Relaxed structures from a DFT study of the reaction O-SnCl3* + NH3 → O-SnCl2(NH2)* + HCl (co-reactant's ligand exchange; following O-H* + SnCl4 → O-SnCl3* + HCl; the grafted Sn is bonded to one O of the surface) on α-cristobalite SiO2(101) with 4.9 single silanols per nm²

They can include metastable forms, forms that only their symmetry keeps from distorting, and reference structures, such as a clean host or a free molecule. Many lattices were held, and may come from another functional. Learned potentials proposed many of the starting structures, and made any amorphous part.

A slab (3 Cl, 18 H, 1 N, 64 O, 32 Si and 1 Sn atoms), relaxed in r2SCAN+rVV10 with the first 40 atoms held:
119
Lattice="12.8567 0 0 -2.0524 12.6918 0 0 0 25" pbc="T T F"
H 7.08 2.814 6
H 3.353 5.987 6
H -0.375 9.16 6
H 8.755 12.333 6
H 1.73 0.184 6.474
H 10.859 3.357 6.474
H 7.132 6.53 6.474
H 3.405 9.703 6.474
O 5.86 1.102 7.332
O 2.133 4.275 7.332
O 11.262 7.448 7.332
O 7.535 10.621 7.332
Si 6.589 2.542 7.355
Si 2.862 5.715 7.355
Si -0.866 8.888 7.355
Si 8.264 12.061 7.355
Si 2.254 0.294 7.843
O 9.266 0.518 7.774
Si 11.383 3.467 7.843
O 5.539 3.691 7.774
Si 7.656 6.64 7.843
O 1.812 6.864 7.774
Si 3.929 9.813 7.843
O 10.942 10.037 7.774
O 0 2.816 7.898
O 9.129 5.989 7.898
O 5.402 9.162 7.898
O 1.675 12.335 7.898
Si 5.232 0.017 8.345
O 2.383 1.84 8.29
Si 1.505 3.19 8.345
O 11.512 5.013 8.29
Si 10.634 6.363 8.345
O 7.785 8.186 8.29
Si 6.907 9.536 8.345
O 4.058 11.358 8.29
O 7.806 2.577 8.414
O 4.078 5.75 8.414
O 0.351 8.923 8.414
O 9.48 12.096 8.414
Si 9.108 1.721 8.847
Si 5.38 4.892 8.85
O 10.41 2.676 8.866
O 6.679 5.852 8.865
Si 1.65 8.066 8.854
O 2.955 9.019 8.867
Si 10.774 11.237 8.85
O -0.772 12.185 8.869
O 5.244 0.638 9.839
O 1.55 3.814 9.83
O 10.689 7.017 9.817
O 6.907 10.176 9.83
O 8.918 1.143 10.342
O 5.211 4.297 10.341
O 10.513 10.657 10.334
O 1.458 7.505 10.36
O 9.269 5.304 11.189
Si 4.628 0.375 11.309
O 0.174 2.094 11.261
Si 0.926 3.527 11.288
Si 10.037 6.727 11.257
O 5.523 8.5 11.292
Si 6.308 9.916 11.303
O 1.834 11.624 11.283
O -0.122 4.712 11.626
O 8.999 7.906 11.617
O 3.603 1.559 11.7
O 5.294 11.104 11.717
Si 9.475 1.351 11.848
Si 11.083 10.795 11.842
Si 5.735 4.499 11.861
Si 1.953 7.655 11.892
O -0.301 10.137 11.895
O 10.932 0.691 12.024
O 7.214 3.89 12.078
O 3.436 7.052 12.093
O 9.619 2.912 12.234
O 5.839 6.066 12.236
Si 8.757 4.274 12.336
Si 1.186 10.582 12.345
O -1.62 12.342 12.281
O 5.823 0.424 12.404
Si 12.473 1.041 12.367
O 2.097 3.579 12.399
O 11.2 6.729 12.382
Si 4.98 7.423 12.378
O 2.049 9.202 12.372
O 7.506 9.933 12.385
O 8.426 0.613 12.83
Si 3.418 2.737 12.807
O 4.713 3.71 12.826
Si -0.352 5.847 12.756
O 0.931 6.833 12.845
Si 8.793 9.034 12.763
O 10.094 9.993 12.843
Si 5.113 12.3 12.785
O -0.217 1.722 13.832
O 8.963 4.972 13.795
O 1.212 11.293 13.778
O 5.113 8.037 13.881
H 9.864 4.925 14.151
O -0.722 5.142 14.177
H 6.015 8.19 14.197
O 8.421 8.322 14.178
O 3.117 2.165 14.287
H 8.748 7.425 14.321
O 4.932 11.627 14.263
H 0.417 1.305 14.436
H -0.313 4.288 14.366
H 3.803 1.727 14.802
H 2.745 8.988 14.763
H 3.764 10.273 14.861
H 4.731 12.237 14.985
N 3.01 9.774 15.353
Sn 1.241 11.113 15.719
Cl -0.7 12.426 16.055
H 3.385 9.388 16.215
Cl 4.826 0.024 16.551
Cl 0.463 9.328 17.015

A slab (3 Cl, 18 H, 1 N, 64 O, 32 Si and 1 Sn atoms), relaxed in r2SCAN+rVV10 with the first 40 atoms held:
119
Lattice="12.8567 0 0 -2.0524 12.6918 0 0 0 25" pbc="T T F"
H 7.08 2.814 6
H 3.353 5.987 6
H -0.375 9.16 6
H 8.755 12.333 6
H 1.73 0.184 6.474
H 10.859 3.357 6.474
H 7.132 6.53 6.474
H 3.405 9.703 6.474
O 5.86 1.102 7.332
O 2.133 4.275 7.332
O 11.262 7.448 7.332
O 7.535 10.621 7.332
Si 6.589 2.542 7.355
Si 2.862 5.715 7.355
Si -0.866 8.888 7.355
Si 8.264 12.061 7.355
Si 2.254 0.294 7.843
O 9.266 0.518 7.774
Si 11.383 3.467 7.843
O 5.539 3.691 7.774
Si 7.656 6.64 7.843
O 1.812 6.864 7.774
Si 3.929 9.813 7.843
O 10.942 10.037 7.774
O 0 2.816 7.898
O 9.129 5.989 7.898
O 5.402 9.162 7.898
O 1.675 12.335 7.898
Si 5.232 0.017 8.345
O 2.383 1.84 8.29
Si 1.505 3.19 8.345
O 11.512 5.013 8.29
Si 10.634 6.363 8.345
O 7.785 8.186 8.29
Si 6.907 9.536 8.345
O 4.058 11.358 8.29
O 7.806 2.577 8.414
O 4.078 5.75 8.414
O 0.351 8.923 8.414
O 9.48 12.096 8.414
Si 9.111 1.722 8.849
Si 10.774 11.237 8.849
O 10.41 2.68 8.865
Si 5.38 4.891 8.852
O 6.679 5.851 8.865
Si 1.651 8.067 8.852
O 2.955 9.021 8.868
O -0.772 12.184 8.87
O 5.241 0.629 9.84
O 1.542 3.828 9.824
O 10.686 7.012 9.818
O 6.893 10.178 9.832
O 8.955 1.144 10.348
O 5.204 4.293 10.342
O 10.507 10.655 10.332
O 1.46 7.5 10.354
O 0.186 2.07 11.221
O 9.24 5.312 11.189
Si 4.627 0.377 11.312
Si 0.906 3.521 11.271
Si 10.025 6.725 11.255
O 5.523 8.498 11.298
Si 6.298 9.921 11.309
O 1.812 11.635 11.31
O -0.165 4.679 11.626
O 8.996 7.914 11.607
O 3.602 1.57 11.678
O 5.28 11.096 11.747
Si 11.076 10.791 11.839
Si 9.478 1.364 11.866
Si 5.718 4.488 11.867
Si 1.951 7.637 11.888
O -0.309 10.131 11.893
O 10.941 0.727 12.102
O 7.194 3.876 12.09
O 3.438 7.042 12.089
O 9.609 2.929 12.242
O 5.837 6.056 12.233
Si 8.733 4.281 12.34
Si 1.178 10.566 12.345
O -1.617 12.338 12.275
O 5.816 0.412 12.403
Si 12.497 1.05 12.367
O 2.068 3.572 12.391
O 11.189 6.721 12.379
Si 4.979 7.412 12.372
O 2.04 9.186 12.371
O 7.504 9.938 12.384
Si -0.368 5.831 12.748
O 8.422 0.617 12.822
Si 3.395 2.734 12.795
O 4.68 3.716 12.831
O 0.933 6.79 12.813
Si 8.787 9.034 12.759
O 10.089 9.993 12.845
Si 5.111 12.305 12.814
O -0.126 1.738 13.825
O 8.938 4.994 13.795
O 1.206 11.223 13.824
O 5.124 8.012 13.884
H 0.769 1.668 14.19
H 9.831 4.924 14.163
O -0.731 5.15 14.182
H 6.032 8.146 14.196
O 8.41 8.311 14.168
O 3.052 2.12 14.253
H 8.74 7.414 14.304
H -0.338 4.29 14.374
O 4.986 11.813 14.357
H 4.406 11.062 14.686
H 3.778 1.734 14.77
H 3.735 9.036 15.064
H 6.4 0.342 15.222
N 3.485 9.906 15.541
Sn 1.496 10.293 15.512
Cl 0.078 8.474 15.586
Cl 5.766 1.309 15.899
H 3.841 9.848 16.492
Cl 0.937 11.749 17.191

A slab (3 Cl, 18 H, 1 N, 64 O, 32 Si and 1 Sn atoms), relaxed in r2SCAN+rVV10 with the first 40 atoms held:
119
Lattice="12.8567 0 0 -2.0524 12.6918 0 0 0 25" pbc="T T F"
H 7.08 2.814 6
H 3.353 5.987 6
H -0.375 9.16 6
H 8.755 12.333 6
H 1.73 0.184 6.474
H 10.859 3.357 6.474
H 7.132 6.53 6.474
H 3.405 9.703 6.474
O 5.86 1.102 7.332
O 2.133 4.275 7.332
O 11.262 7.448 7.332
O 7.535 10.621 7.332
Si 6.589 2.542 7.355
Si 2.862 5.715 7.355
Si -0.866 8.888 7.355
Si 8.264 12.061 7.355
Si 2.254 0.295 7.843
O 9.267 0.518 7.774
Si 11.383 3.467 7.843
O 5.539 3.691 7.774
Si 7.656 6.64 7.843
O 1.812 6.864 7.774
Si 3.929 9.813 7.843
O 10.941 10.037 7.774
O 0 2.816 7.898
O 9.129 5.989 7.898
O 5.402 9.162 7.898
O 1.675 12.335 7.898
Si 5.232 0.017 8.345
O 2.383 1.84 8.29
Si 1.505 3.19 8.345
O 11.512 5.013 8.29
Si 10.634 6.363 8.345
O 7.785 8.186 8.29
Si 6.907 9.536 8.345
O 4.058 11.358 8.29
O 7.806 2.577 8.414
O 4.078 5.75 8.414
O 0.351 8.923 8.414
O 9.481 12.096 8.414
Si 1.65 8.066 8.849
Si 10.773 11.24 8.838
Si 9.107 1.718 8.856
O 10.408 2.676 8.863
Si 5.378 4.892 8.856
O 6.682 5.846 8.866
O 2.955 9.018 8.869
O -0.772 12.185 8.87
O 5.272 0.662 9.827
O 1.548 3.829 9.824
O 10.659 7.001 9.829
O 6.954 10.153 9.833
O 10.503 10.651 10.316
O 8.944 1.131 10.353
O 5.176 4.329 10.358
O 1.437 7.499 10.35
O 0.141 2.122 11.233
O 1.849 11.634 11.207
Si 4.655 0.378 11.29
Si 0.917 3.542 11.275
O 9.278 5.308 11.273
Si 10.031 6.737 11.289
O 5.553 8.486 11.303
Si 6.347 9.898 11.303
O -0.103 4.744 11.636
O 5.328 11.098 11.648
O 3.611 1.546 11.677
O 9.011 7.927 11.668
O -0.28 10.152 11.847
Si -1.745 10.829 11.795
Si 9.453 1.327 11.882
Si 5.697 4.496 11.886
Si 1.974 7.674 11.865
O 7.177 3.877 12.046
O 3.445 7.048 12.025
O 10.931 0.708 12.103
O -1.589 12.378 12.213
O 9.57 2.891 12.264
O 5.801 6.048 12.324
O 2.072 9.226 12.32
Si 1.216 10.603 12.277
O 5.825 0.382 12.404
Si 12.481 1.065 12.358
O 2.083 3.561 12.392
Si 8.709 4.253 12.375
O 11.227 6.767 12.385
Si 4.976 7.431 12.397
O 7.535 9.925 12.404
O 8.414 0.548 12.843
Si 3.396 2.703 12.796
O 4.684 3.679 12.845
Si -0.332 5.881 12.756
Si 8.851 9.076 12.805
O 10.166 10.034 12.845
Si 5.101 12.225 12.786
O 0.935 6.9 12.854
O 1.217 11.329 13.71
O -0.141 1.717 13.83
O 8.813 4.899 13.859
O 5.177 8.021 13.893
H 4.913 8.928 14.098
H 0.761 1.668 14.181
O 3.01 2.081 14.243
H 9.697 5.019 14.228
O -0.662 5.226 14.207
O 4.893 11.422 14.178
H 0.186 8.399 14.286
O 8.769 8.468 14.3
H -0.291 4.36 14.408
H -1.121 9.41 14.378
H 8.023 7.898 14.513
H 3.613 1.481 14.707
N -0.297 9.074 14.883
H 4.365 11.829 14.881
Sn 1.108 10.751 15.573
H -0.635 8.568 15.699
Cl 2.53 9.038 16.248
Cl 2.573 12.564 16.192
Cl -0.699 11.498 16.824

A slab (3 Cl, 18 H, 1 N, 64 O, 32 Si and 1 Sn atoms), relaxed in r2SCAN+rVV10 with the first 40 atoms held:
119
Lattice="12.8567 0 0 -2.0524 12.6918 0 0 0 25" pbc="T T F"
H 7.08 2.814 6
H 3.353 5.987 6
H -0.375 9.16 6
H 8.755 12.333 6
H 1.73 0.184 6.474
H 10.859 3.357 6.474
H 7.132 6.53 6.474
H 3.405 9.703 6.474
O 5.86 1.102 7.332
O 2.133 4.275 7.332
O 11.262 7.448 7.332
O 7.535 10.621 7.332
Si 6.589 2.542 7.355
Si 2.862 5.715 7.355
Si -0.866 8.888 7.355
Si 8.264 12.061 7.355
Si 2.254 0.295 7.843
O 9.267 0.518 7.774
Si 11.383 3.467 7.843
O 5.539 3.691 7.774
Si 7.656 6.64 7.843
O 1.812 6.864 7.774
Si 3.929 9.813 7.843
O 10.941 10.037 7.774
O 0 2.816 7.898
O 9.129 5.989 7.898
O 5.402 9.162 7.898
O 1.675 12.335 7.898
Si 5.232 0.017 8.345
O 2.383 1.84 8.29
Si 1.505 3.19 8.345
O 11.512 5.013 8.29
Si 10.634 6.363 8.345
O 7.785 8.186 8.29
Si 6.907 9.536 8.345
O 4.058 11.358 8.29
O 7.806 2.577 8.414
O 4.078 5.75 8.414
O 0.351 8.923 8.414
O 9.481 12.096 8.414
Si 1.651 8.067 8.846
Si 9.106 1.719 8.856
O 10.408 2.676 8.865
Si 5.378 4.89 8.851
O 6.678 5.85 8.866
O 2.956 9.02 8.868
Si 10.784 11.238 8.859
O -0.774 12.198 8.864
O 5.215 0.667 9.823
O 1.515 3.869 9.801
O 10.653 7.008 9.824
O 6.924 10.181 9.822
O 5.185 4.289 10.339
O 1.455 7.482 10.342
O 8.926 1.152 10.362
O 10.629 10.663 10.363
O 0.072 2.206 11.225
Si 0.839 3.633 11.238
Si 4.552 0.454 11.28
O 9.176 5.378 11.252
Si 9.974 6.789 11.267
O 5.451 8.562 11.269
Si 6.25 9.972 11.267
O 1.722 11.726 11.285
O 3.556 1.673 11.635
O -0.188 4.841 11.56
O 8.969 8.012 11.588
O 5.237 11.193 11.57
Si 9.412 1.383 11.895
Si 5.661 4.523 11.869
Si 1.923 7.709 11.87
Si -1.763 10.898 11.906
O 7.13 3.919 12.135
O 3.394 7.095 12.14
O 10.882 0.785 12.157
O 5.793 6.105 12.176
O -0.299 10.293 12.209
O -1.659 12.472 12.244
O 9.513 2.951 12.262
O 2.012 3.704 12.34
Si 4.95 7.461 12.348
O 2.048 9.269 12.26
O 5.753 0.48 12.368
Si 12.435 1.166 12.378
Si 8.67 4.322 12.383
O 11.132 6.811 12.4
O 7.413 10 12.39
Si 1.259 10.682 12.448
Si -0.405 5.935 12.736
Si 8.738 9.134 12.74
Si 5.017 12.321 12.709
O 8.362 0.585 12.849
Si 3.301 2.821 12.762
O 4.602 3.787 12.843
O 0.87 6.939 12.838
O 10.012 10.124 12.836
O -0.169 1.866 13.825
O 8.883 5.003 13.848
O 5.155 8.055 13.857
O 1.623 11.315 13.87
O -0.73 5.195 14.147
O 8.356 8.411 14.149
O 4.686 11.539 14.128
H 0.745 1.835 14.155
O 2.836 2.203 14.179
H 9.777 4.937 14.213
H 6.064 8.186 14.166
H -0.361 4.314 14.29
H 8.763 7.56 14.349
H 3.464 1.683 14.719
H 1.981 8.638 14.687
H 3.652 8.681 14.726
H 5.363 11.454 14.817
N 2.789 8.98 15.202
Sn 2.674 11.179 15.562
Cl 4.977 0.837 15.867
H 2.781 8.56 16.129
Cl 4.574 10.704 16.964
Cl 0.888 10.778 17.028

A slab (3 Cl, 18 H, 1 N, 64 O, 32 Si and 1 Sn atoms), relaxed in r2SCAN+rVV10 with the first 40 atoms held:
119
Lattice="12.8567 0 0 -2.0524 12.6918 0 0 0 25" pbc="T T F"
H 7.08 2.814 6
H 3.353 5.987 6
H -0.375 9.16 6
H 8.755 12.333 6
H 1.73 0.184 6.474
H 10.859 3.357 6.474
H 7.132 6.53 6.474
H 3.405 9.703 6.474
O 5.86 1.102 7.332
O 2.133 4.275 7.332
O 11.262 7.448 7.332
O 7.535 10.621 7.332
Si 6.589 2.542 7.355
Si 2.862 5.715 7.355
Si -0.866 8.888 7.355
Si 8.264 12.061 7.355
Si 2.254 0.295 7.843
O 9.267 0.518 7.774
Si 11.383 3.467 7.843
O 5.539 3.691 7.774
Si 7.656 6.64 7.843
O 1.812 6.864 7.774
Si 3.929 9.813 7.843
O 10.941 10.037 7.774
O 0 2.816 7.898
O 9.129 5.989 7.898
O 5.402 9.162 7.898
O 1.675 12.335 7.898
Si 5.232 0.017 8.345
O 2.383 1.84 8.29
Si 1.505 3.19 8.345
O 11.512 5.013 8.29
Si 10.634 6.363 8.345
O 7.785 8.186 8.29
Si 6.907 9.536 8.345
O 4.058 11.358 8.29
O 7.806 2.577 8.414
O 4.078 5.75 8.414
O 0.351 8.923 8.414
O 9.481 12.096 8.414
Si 9.102 1.721 8.845
Si 5.38 4.892 8.846
O 10.411 2.67 8.867
O 6.683 5.847 8.866
Si 1.652 8.065 8.854
O 2.954 9.02 8.866
Si 10.774 11.239 8.85
O -0.773 12.188 8.869
O 5.272 0.644 9.835
O 1.538 3.789 9.848
O 10.692 6.999 9.826
O 6.931 10.179 9.824
O 8.863 1.156 10.335
O 5.192 4.295 10.333
O 1.474 7.477 10.349
O 10.517 10.687 10.348
O 9.322 5.233 11.19
O 5.561 8.46 11.242
O 1.806 11.624 11.202
Si 4.651 0.343 11.296
O 0.175 2.055 11.287
Si 0.937 3.485 11.311
Si 10.059 6.673 11.268
Si 6.316 9.892 11.287
O 9.001 7.827 11.648
O 3.635 1.541 11.685
O -0.114 4.654 11.699
O 5.288 11.065 11.686
Si 9.422 1.292 11.843
Si 5.745 4.489 11.841
O 10.889 0.622 11.924
Si 2 7.67 11.872
O -0.303 10.155 11.914
Si 11.071 10.78 11.862
O 7.218 3.85 12.015
O 3.474 7.049 12.07
O 5.869 6.045 12.231
O 9.607 2.844 12.289
Si 8.754 4.216 12.322
O 2.076 9.227 12.28
Si 1.209 10.591 12.303
O 5.806 0.329 12.425
Si 12.392 1.013 12.354
O 2.102 3.501 12.433
O 11.228 6.673 12.387
Si 5.019 7.416 12.363
O 7.519 9.892 12.369
O -1.687 12.314 12.398
O 8.405 0.54 12.831
Si 3.463 2.705 12.794
O 4.73 3.703 12.822
Si -0.288 5.854 12.77
O 0.974 6.852 12.828
Si 8.79 8.983 12.766
O 10.099 9.934 12.841
Si 5.1 12.206 12.83
O 1.261 11.347 13.713
O 8.901 4.941 13.782
O 5.174 8.047 13.845
O 12.49 1.627 13.859
H 12.349 2.571 13.995
H 9.746 4.813 14.228
O -0.521 5.136 14.224
H 6.067 8.198 14.182
O 8.432 8.292 14.196
O 3.253 2.094 14.293
H 8.678 7.365 14.3
O 5.028 11.61 14.321
H 4.432 10.884 14.553
H 4.043 1.86 14.796
H -1.184 12.331 14.778
H 2.002 0.805 15.012
H -0.143 5.572 14.992
N -0.46 12.647 15.421
Cl 2.864 9.488 15.733
Sn 1.144 11.112 15.656
H 1.144 0.2 16.3
Cl -0.523 9.761 16.6
Cl 4.346 0.082 16.852

A slab (3 Cl, 18 H, 1 N, 64 O, 32 Si and 1 Sn atoms), relaxed in r2SCAN+rVV10 with the first 40 atoms held:
119
Lattice="12.8567 0 0 -2.0524 12.6918 0 0 0 25" pbc="T T F"
H 7.08 2.814 6
H 3.353 5.987 6
H -0.375 9.16 6
H 8.755 12.333 6
H 1.73 0.184 6.474
H 10.859 3.357 6.474
H 7.132 6.53 6.474
H 3.405 9.703 6.474
O 5.86 1.102 7.332
O 2.133 4.275 7.332
O 11.262 7.448 7.332
O 7.535 10.621 7.332
Si 6.589 2.542 7.355
Si 2.862 5.715 7.355
Si -0.866 8.888 7.355
Si 8.264 12.061 7.355
Si 2.254 0.294 7.843
O 9.266 0.518 7.774
Si 11.383 3.467 7.843
O 5.539 3.691 7.774
Si 7.656 6.64 7.843
O 1.812 6.864 7.774
Si 3.929 9.813 7.843
O 10.942 10.037 7.774
O 0 2.816 7.898
O 9.129 5.989 7.898
O 5.402 9.162 7.898
O 1.675 12.335 7.898
Si 5.232 0.017 8.345
O 2.383 1.84 8.29
Si 1.505 3.19 8.345
O 11.512 5.013 8.29
Si 10.634 6.363 8.345
O 7.785 8.186 8.29
Si 6.907 9.536 8.345
O 4.058 11.358 8.29
O 7.806 2.577 8.414
O 4.078 5.75 8.414
O 0.351 8.923 8.414
O 9.48 12.096 8.414
Si 1.65 8.066 8.849
Si 10.774 11.24 8.838
Si 9.107 1.717 8.856
O 10.408 2.676 8.865
Si 5.377 4.892 8.856
O 6.682 5.847 8.867
O 2.955 9.019 8.87
O -0.772 12.186 8.871
O 5.273 0.664 9.827
O 1.544 3.828 9.826
O 10.659 7.001 9.829
O 6.955 10.157 9.832
O 1.442 7.496 10.349
O 10.508 10.646 10.316
O 8.943 1.13 10.352
O 5.174 4.327 10.356
O 0.146 2.124 11.245
O 1.852 11.636 11.206
Si 4.658 0.379 11.291
Si 0.921 3.543 11.282
O 9.288 5.306 11.28
Si 10.037 6.737 11.293
O 5.564 8.485 11.304
Si 6.353 9.901 11.303
O 3.615 1.547 11.681
O -0.096 4.746 11.651
O 9.015 7.926 11.673
O 5.329 11.096 11.652
O -0.27 10.148 11.848
Si -1.736 10.824 11.793
Si 9.458 1.323 11.88
Si 5.706 4.492 11.879
Si 1.987 7.674 11.86
O 7.185 3.868 12.026
O 3.457 7.045 12.02
O 10.934 0.699 12.092
O -1.582 12.374 12.207
O 9.578 2.887 12.262
O 5.815 6.044 12.315
O 2.089 9.226 12.311
Si 1.227 10.6 12.274
O 5.83 0.384 12.404
Si 12.483 1.058 12.359
O 2.092 3.566 12.392
Si 8.713 4.246 12.372
O 11.236 6.773 12.386
Si 4.989 7.425 12.393
O 7.544 9.933 12.398
O 8.419 0.547 12.843
Si 3.404 2.706 12.798
O 4.695 3.678 12.845
Si -0.323 5.891 12.763
Si 8.855 9.079 12.805
O 10.177 10.029 12.845
Si 5.105 12.226 12.788
O 0.948 6.907 12.854
O 1.231 11.321 13.71
O -0.153 1.691 13.841
O 8.797 4.883 13.861
O 5.191 8.007 13.893
H 4.914 8.908 14.104
H 0.745 1.64 14.199
O 3.02 2.089 14.248
H 9.672 4.998 14.248
O -0.653 5.26 14.225
O 4.897 11.427 14.182
H 0.207 8.393 14.3
O 8.761 8.478 14.302
H -1.101 9.404 14.369
H -0.224 4.434 14.471
H 7.989 7.946 14.523
H 3.626 1.495 14.715
N -0.283 9.072 14.887
H 4.37 11.837 14.884
Sn 1.109 10.757 15.576
H -0.631 8.572 15.702
Cl 2.566 12.576 16.194
Cl 2.526 9.053 16.288
Cl -0.712 11.511 16.804

A slab (3 Cl, 15 H, 64 O, 32 Si and 1 Sn atoms), relaxed in r2SCAN+rVV10 with the first 40 atoms held:
115
Lattice="12.8567 0 0 -2.0524 12.6918 0 0 0 25" pbc="T T F"
H 7.08 2.814 6
H 3.353 5.987 6
H -0.375 9.16 6
H 8.755 12.333 6
H 1.73 0.184 6.474
H 10.859 3.357 6.474
H 7.132 6.53 6.474
H 3.405 9.703 6.474
O 5.86 1.102 7.332
O 2.133 4.275 7.332
O 11.262 7.448 7.332
O 7.535 10.621 7.332
Si 6.589 2.542 7.355
Si 2.862 5.715 7.355
Si -0.866 8.888 7.355
Si 8.264 12.061 7.355
Si 2.254 0.294 7.843
O 9.266 0.518 7.774
Si 11.383 3.467 7.843
O 5.539 3.691 7.774
Si 7.656 6.64 7.843
O 1.812 6.864 7.774
Si 3.929 9.813 7.843
O 10.942 10.037 7.774
O 0 2.816 7.898
O 9.129 5.989 7.898
O 5.402 9.162 7.898
O 1.675 12.335 7.898
Si 5.232 0.017 8.345
O 2.383 1.84 8.29
Si 1.505 3.19 8.345
O 11.512 5.013 8.29
Si 10.634 6.363 8.345
O 7.785 8.186 8.29
Si 6.907 9.536 8.345
O 4.058 11.358 8.29
O 7.806 2.577 8.414
O 4.078 5.75 8.414
O 0.351 8.923 8.414
O 9.48 12.096 8.414
Si 9.105 1.721 8.847
Si 10.777 11.239 8.849
O 10.41 2.672 8.866
Si 5.38 4.892 8.85
O 6.681 5.85 8.866
Si 1.649 8.065 8.855
O 2.955 9.018 8.868
O -0.772 12.19 8.87
O 5.263 0.655 9.83
O 1.546 3.804 9.837
O 10.68 7.014 9.819
O 6.921 10.157 9.836
O 8.895 1.147 10.34
O 5.205 4.301 10.343
O 10.543 10.674 10.344
O 1.435 7.498 10.353
O 0.113 2.109 11.249
O 9.256 5.305 11.199
O 1.822 11.623 11.204
Si 4.63 0.368 11.285
Si 0.902 3.524 11.286
Si 10.024 6.73 11.259
O 5.515 8.495 11.312
Si 6.301 9.909 11.304
O -0.12 4.724 11.633
O 8.991 7.913 11.618
O 3.587 1.545 11.662
O 5.293 11.117 11.666
Si 9.427 1.346 11.855
Si 5.714 4.508 11.867
Si 1.946 7.658 11.884
Si 11.075 10.825 11.863
O 10.886 0.68 12.026
O 3.418 7.026 12.049
O -0.303 10.191 11.983
O 7.191 3.896 12.098
O 9.587 2.906 12.245
Si 8.736 4.276 12.345
O 5.811 6.067 12.258
O 2.055 9.215 12.316
Si 1.225 10.596 12.307
O -1.649 12.376 12.314
O 5.795 0.391 12.407
Si 12.416 1.062 12.359
O 2.062 3.519 12.415
O 11.188 6.734 12.383
Si 4.943 7.426 12.394
O 7.488 9.924 12.403
O 8.381 0.609 12.838
Si 3.412 2.707 12.779
O 4.685 3.703 12.822
Si -0.358 5.864 12.759
O 0.916 6.856 12.844
Si 8.788 9.036 12.771
O 10.072 10.021 12.841
Si 5.088 12.261 12.787
O 1.366 11.391 13.707
O -0.287 1.772 13.819
O 8.947 4.976 13.805
O 5.001 8.018 13.897
H 9.855 4.955 14.143
O -0.723 5.157 14.182
O 8.492 8.326 14.2
H 5.831 8.382 14.224
O 4.929 11.514 14.216
O 3.197 2.058 14.259
H -0.346 4.282 14.34
H 8.674 7.381 14.27
H 0.299 1.337 14.45
H 3.948 2.1 14.858
H 4.869 12.053 15.01
Sn 1.216 11.519 15.605
Cl -0.87 12.348 16.131
Cl 4.882 0.277 16.423
Cl 1.502 9.466 16.57

A slab (2 Cl, 17 H, 1 N, 64 O, 32 Si and 1 Sn atoms), relaxed in r2SCAN+rVV10 with the first 40 atoms held:
117
Lattice="12.8567 0 0 -2.0524 12.6918 0 0 0 25" pbc="T T F"
H 7.08 2.814 6
H 3.353 5.987 6
H -0.375 9.16 6
H 8.755 12.333 6
H 1.73 0.184 6.474
H 10.859 3.357 6.474
H 7.132 6.53 6.474
H 3.405 9.703 6.474
O 5.86 1.102 7.332
O 2.133 4.275 7.332
O 11.262 7.448 7.332
O 7.535 10.621 7.332
Si 6.589 2.542 7.355
Si 2.862 5.715 7.355
Si -0.866 8.888 7.355
Si 8.264 12.061 7.355
Si 2.254 0.295 7.843
O 9.267 0.518 7.774
Si 11.383 3.467 7.843
O 5.539 3.691 7.774
Si 7.656 6.64 7.843
O 1.812 6.864 7.774
Si 3.929 9.813 7.843
O 10.941 10.037 7.774
O 0 2.816 7.898
O 9.129 5.989 7.898
O 5.402 9.162 7.898
O 1.675 12.335 7.898
Si 5.232 0.017 8.345
O 2.383 1.84 8.29
Si 1.505 3.19 8.345
O 11.512 5.013 8.29
Si 10.634 6.363 8.345
O 7.785 8.186 8.29
Si 6.907 9.536 8.345
O 4.058 11.358 8.29
O 7.806 2.577 8.414
O 4.078 5.75 8.414
O 0.351 8.923 8.414
O 9.481 12.096 8.414
Si 9.107 1.719 8.853
O 10.408 2.676 8.866
Si 5.38 4.893 8.851
O 6.681 5.85 8.865
Si 1.652 8.066 8.855
O 2.954 9.022 8.866
Si 10.777 11.237 8.851
O -0.773 12.189 8.868
O 5.231 0.655 9.83
O 1.528 3.827 9.825
O 10.664 7.009 9.821
O 6.927 10.187 9.821
O 5.199 4.312 10.347
O 10.542 10.657 10.338
O 8.927 1.143 10.355
O 1.469 7.495 10.357
O 0.094 2.144 11.246
O 9.22 5.324 11.221
O 5.468 8.514 11.217
Si 4.57 0.427 11.284
Si 0.863 3.572 11.268
Si 9.992 6.749 11.258
Si 6.26 9.925 11.261
O 1.748 11.693 11.273
O 3.569 1.638 11.644
O -0.168 4.774 11.594
O 8.959 7.944 11.593
O 5.237 11.126 11.617
Si 9.414 1.351 11.888
Si 5.679 4.535 11.878
Si 1.939 7.698 11.897
Si 11.057 10.837 11.863
O -0.33 10.196 12.019
O 10.882 0.739 12.143
O 7.15 3.921 12.134
O 3.416 7.095 12.144
O 5.804 6.103 12.24
O 9.524 2.914 12.275
O 2.047 9.261 12.294
O -1.661 12.397 12.259
O 5.761 0.455 12.388
Si 12.438 1.096 12.382
O 2.016 3.613 12.398
Si 8.698 4.298 12.37
O 11.149 6.772 12.389
Si 4.965 7.476 12.365
O 7.422 9.942 12.387
Si 1.188 10.628 12.368
Si -0.387 5.902 12.74
Si 8.738 9.068 12.741
Si 5.022 12.276 12.73
O 8.355 0.563 12.833
Si 3.348 2.777 12.79
O 4.629 3.769 12.835
O 0.888 6.893 12.831
O 10.018 10.053 12.83
O -0.181 1.771 13.846
O 8.929 4.999 13.826
O 5.217 8.167 13.819
O 1.298 11.317 13.813
H 6.129 8.128 14.146
H 0.718 1.703 14.202
O 3.026 2.138 14.235
H 9.839 4.962 14.157
O -0.749 5.183 14.157
O 8.378 8.343 14.156
O 4.677 11.597 14.185
H -0.338 4.33 14.34
H 8.74 7.46 14.304
H 4.992 10.697 14.35
H 3.746 1.679 14.74
H 5.865 0.723 15.473
Sn 2.099 11.503 15.561
N 4.881 0.695 15.723
Cl 3.228 9.582 16.158
H 4.789 1.017 16.683
Cl 0.261 11.613 16.972
